Sm2SnS5 (Pbam) / r²SCAN (remark: 4f moments left out) / total magnetic moment per atom 0.0 Bohr magnetons per atom